Computed values

| Compound | Case | Functional | Remark | Core-level C 1s binding-energy shift (relative to C bonded to H, O and 2 C in gaseous iPrOH, after adding the adsorbate-free surface's work function) [eV] |
|---|---|---|---|---|
| clean Ti(0001) | C atom (in C3H7O; bonded to H, O and 2 C) of reacted iPrOH (split into C3H7O (on Ti) and H (on Ti)), adsorbate coverage of 0.84 per nm² | PBEsol ΔSCF on r²SCAN+rVV10 geometries | not checked against measurements; other products may be lower | -1.08 |